gaseous Hf(NMe2)3(SMe), name: tris(dimethylamido)(methanethiolato)hafnium / ωB97M-V//ωB97X-D3(BJ) (remark: the ion is at best metastable) / Hf 5d character of the added electron's orbital in the geometry-optimised anion 62 % / Hf 6s character of the added electron's orbital in the geometry-optimised anion 12 % / C 2p character of the added electron's orbital in the geometry-optimised anion 6 % / contribution from outside the free atoms' occupied shells to the extra electron's orbital in the optimised anion 9 % / RMS radius of the excess-electron orbital in the relaxed anion 2.2 Å